## ordered Ba1.5Sr0.5Ni (C2/m, monoclinic)
r²SCAN+rVV10 results
5d-projected local density of states at the Fermi level per eV per barium atom: 0.63
4d-projected local density of states at the Fermi level per eV per strontium atom: 0.44
3d-projected local density of states at the Fermi level per eV per nickel atom: 0.41

## CoNiSe2 (P-4m2, tetragonal)
r²SCAN+rVV10 results
3d-projected local density of states at the Fermi level per eV per nickel atom: 0.56
3d-projected local density of states at the Fermi level per eV per cobalt atom: 1.02
4p-projected local density of states at the Fermi level per eV per selenium atom: 0.31